We ran r2SCAN+U shifted to the HSE06 gap on triclinic LiW<sub>6</sub>CCl<sub>18</sub> (P1, #1) and found that its calculated excess of the optical onset over the energy gap is 0.04 eV, its direct absorption onset at α = 10 μm⁻¹ is 1.82 eV, its direct-transition absorption coefficient α(589 nm) is 8.4 per μm and its maximum theoretical PV efficiency for a 0.5-micrometer-thick absorber (direct absorption only) is 27.9 %.